We ran SOGGA on a substitutional C impurity at the B site in YRh2NiB [P2/m] (substituted fraction x = 1/6) (remark: doubtful: it includes the strain energy of another functional's geometry) and found that its energy of substitution is 1.52 eV. We ran r²SCAN on a substitutional Pt impurity at the In site in pyrochlore indium digermanate (substituted fraction x = 1/8) and found that its energy of substitution is 4.48 eV. We ran r²SCAN+D3(BJ) on a substitutional P impurity at the Se site in 2H-niobium(IV) selenide (substituted fraction x = 1/36) and found that its energy of substitution is 0.86 eV. We ran vdW-DF3-opt1 on a substitutional In impurity at the Ta site in Ta2AlC MAX phase (substituted fraction x = 1/16) (remark: doubtful: it includes the strain energy of another functional's geometry) and found that its energy of substitution is 3.65 eV.